Calculated properties

We ran HSEsol on a neutral O interstitial in SrScPt2Zn (I-4m2) (25-atom cell) and found that its electronic DOS in a window of about ±0.4 eV centered on the Fermi energy is 0.382 states/eV per atom.
When Al8FeMn7 (I4/mmm, no. 139) (small pair separation) is calculated with DFT (r2SCAN) (remark: doubtful: the cells may be in different spin or electronic states, so their differences needn't come from the stated change), the electronic DOS in a window of about ±0.4 eV centered on the Fermi energy is 0.489 states/eV per atom, the spin polarisation in the vicinity of the Fermi level is -21.94 % and the total spin moment ms of the cell is 41.6 μ_B.
We ran r2SCAN+SOC on a Pt_Pd center in As4NiPdSr2 (Pm, no. 6) (sublattice concentration 1/4) (remark: doubtful: it includes the strain energy of another functional's geometry) and found that its ΔE_sub is -0.10 eV.
When NaAuO2 (Cmcm) is calculated with evGW0@r2SCAN, the theoretical widest DOS gap near the Fermi level EF is 3.486 eV and the theoretical E_LUMO − E_HOMO is 3.486 eV.